Calculated properties

| formula | space group | method | Co d-band centre (occupied states only) [eV] |
|---|---|---|---|
| CoWSi | No. 62 | r2SCAN+rVV10 | -2.48 |